First-principles data

| Compound | Symmetry | Functional | Result |
|---|---|---|---|
| Sr2CuCl6 | No. 14 | r2SCAN+U+rVV10 | NN Cu–Cl separation 2.28 angstrom; NN Sr–Cl separation 2.93 angstrom |
| K2NpSnSe4 | No. 10 | r2SCAN+rVV10 | NN Np–Se separation 2.80 angstrom; NN Sn–Se separation 2.98 angstrom; NN K–Se separation 3.23 angstrom |
| bismuth(III) phosphate (BiPO4) | No. 31 | r2SCAN meta-GGA | NN P–O separation 1.52 angstrom; NN Bi–O separation 2.27 angstrom |
| VMo2Si | No. 40 | r2SCAN meta-GGA | NN V–Mo separation 2.38 angstrom; nearest-neighbour spacing d(Mo–Mo) 2.43 angstrom; NN V–Si separation 2.64 angstrom |
| TaIrPd | No. 63 | r2SCAN meta-GGA | nearest-neighbour spacing d(Pd–Pd) 2.71 angstrom; NN Ta–Ir separation 2.72 angstrom |
| La4Ni3Pb4 | No. 146 | r2SCAN meta-GGA | nearest-neighbour spacing d(Ni–Ni) 2.45 angstrom; NN La–Ni separation 2.69 angstrom; NN Ni–Pb separation 2.72 angstrom; nearest-neighbour spacing d(Pb–Pb) 2.98 angstrom |
| Th2NBr3 | C2/m | r2SCAN+rVV10 | NN Th–N separation 2.31 angstrom; NN Th–Br separation 3.02 angstrom |
| K2TiSi3O9 | R3 | r2SCAN meta-GGA | NN Si–O separation 1.60 angstrom; NN Ti–O separation 1.95 angstrom; NN K–O separation 2.73 angstrom |